Simulation summary

Formula; Symmetry; Case; Theory; Remark; Result
Tm6ReO12; R-3; -; hybrid DFT (HSE06); 4f levels left out; "calculated minimum direct band gap 1.63 eV; calculated band gap with SOC 1.58 eV"
Hf3SiC; Cmcm; dilute Cu solute; DFT (r2SCAN); -; "enthalpy of solution of Cu 0.41 eV; E_sol(Cu) at the solubility limit 0.54 eV; Cu-induced volume change per dopant atom 0.7 Å^3; excess of the dissolution enthalpy at saturation over its element-referenced value 0.13 eV"
Ca4Pd3Cu; Pmm2; -; revTPSS; -; net spin moment 0.0 Bohr magnetons per atom
YPt2Zn3; P6/mmm; (0001) surface plane; DFT (r2SCAN); -; surface energy per unit area 1.5 J/m^2
U2Ge3Si3; Pmmm; (111) surface plane; DFT (r2SCAN); -; workfunction 3.9 eV
TiGe; Pnma; -; DFT (PBEsol); -; "modulus of rigidity 80 GPa; modulus of elasticity 202 GPa"
SrCa26(O2)27; I4/mmm; -; DFT (r2SCAN); -; net spin moment 0.0 Bohr magnetons per atom
Zr3Ru4In; R-3m; -; DFT (r2SCAN); -; volume per atom 17 A^3/atom
Li16Ta15NbO48; Cm; -; r2SCANh; -; volume per atom 10 A^3/atom
AgSbTe; C2/m; -; hybrid DFT (HSE06); -; "density 6.62 g/cm3; ΔE vs. competing phases 42 meV per atom"
CsBe4(BO3)3; Pnma; -; DFT (r2SCAN); -; volume per atom 11 A^3/atom
cubic double perovskite barium zinc tungstate; -; -; hybrid DFT (HSE06); -; calculated minimum direct band gap 4.58 eV
CdZr(AsO4)2; I-4m2; -; r2SCAN+rVV10; -; net spin moment 0.0 Bohr magnetons per atom
CuMg2IrO6; P1; (11-1) surface plane; DFT (r2SCAN); may be polar; surface energy per unit area 1.2 J/m^2
Zn2SeS; P3m1; -; r2SCAN+rVV10; -; net spin moment 0.0 Bohr magnetons per atom
Y2In3; P4/mbm; (221) surface plane; DFT (r2SCAN); -; surface energy per unit area 1.0 J/m^2
rock salt strontium monoxide; -; -; HSE06's gap, shifted by Allen-Heine-Cardona theory (r2SCAN) and a learned potential's expansion (of a structure that only it relaxed); -; band gap at 300 K using r2SCAN phonons 4.40 eV
Ba2Pt10H; Cmm2; -; DFT (r2SCAN); -; volume per atom 18 A^3/atom
hexagonal perovskite Ba5Ta4O15; -; -; r2SCAN+rVV10; -; "single-particle level of the hole polaron measured from the VBM 1.96 eV; self-trapping energy E_ST of a hole 0.641 eV"
La3YO6; R-3; -; r2SCAN, averaged at 300 K, over all directions; -; average hole effective mass 7.79 m0
kotulskite (palladium monotelluride); -; compare: mixture; RPBE against the same mixture relaxed again; -; energy above the competing-phase mixture (RPBE) 18 meV per atom
Zr3CN2; P-3m1; (10-13) surface plane; DFT (r2SCAN); -; surface energy per unit area 1.9 J/m^2
CsAuSiS3; C2/m; -; r2SCAN+rVV10; -; E_f -0.9 eV/atom
C15 HfNi2; Fd-3m; (331) surface, no spin; DFT (PBEsol); -; workfunction 4.0 eV
thiazyl fluoride trimer; R-3; (21-31) surface plane; r2SCAN+rVV10; -; surface energy per unit area 0.1 J/m^2
Ti5Si4; Pnma; dilute Mg solute; DFT (r2SCAN); -; "solution energy of Mg on the Ti site 1.04 eV; ΔH_sol(Mg on Ti site) at saturation 1.04 eV; misfit volume of substitutional magnesium on the titanium sublattice 2.7 Å^3"
TaNbC2; R-3m; dilute V solute; DFT (r2SCAN); -; "enthalpy of solution of V -0.84 eV; E_sol(V) at the solubility limit 0.37 eV; V-induced volume change per dopant atom -3.1 Å^3"
ZrTe2S; P21/m; (10-2) surface; rev-vdW-DF2; -; surface energy per unit area 0.3 J/m^2
Nd3S2I5; Pnma; -; r2SCAN+rVV10; -; "density 5.79 g/cm3; ΔE vs. competing phases 32 meV per atom"
MnTi7S24; P1; -; r2SCAN+rVV10; -; volume per atom 19 A^3/atom
Mg4TiN4; Cmcm; -; derived from HSE06, and from the study of doping limits (r2SCAN, against HSE06's band edges); -; energy difference between the n-type and p-type doping limits 1.39 eV
InGaO3; R-3; -; the study of doping limits (r2SCAN, against HSE06's band edges); -; "n-type doping limit (E_CBM − E_F) -1.10 eV; p-type Fermi-level pinning energy above the valence-band maximum 1.36 eV"